With DFT (r2SCAN), we obtain for Al(IO3)3 (P63) (at 600 K) a wavenumber below which modes carry 50% of the heat in a polycrystal with 100 nm grains of 43 1/cm and a wavenumber below which modes carry 90% of the heat in a polycrystal with 100 nm grains of 134 1/cm.

Calculations on Ba₆PdSe₅ (#12) (for T = 600 K) with r2SCAN+rVV10 yield a wavenumber below which modes carry 50% of the heat in a polycrystal with 100 nm grains of 48 1/cm and a wavenumber below which modes carry 90% of the heat in a polycrystal with 100 nm grains of 92 1/cm.